First-principles data

| Crystal | Symmetry | Functional | Computed band gap with spin-orbit coupling [eV] | Density [g/cm³] | Energy above competing phases [meV/atom] |
|---|---|---|---|---|---|
| W4PoTe11O48 | P-1 | r2SCANh | 2.60 | 6.87 | 43 |
| Sr16Bi8Sc7RhO48 | P-1 | r2SCANh | 1.90 | 6.49 | 4 |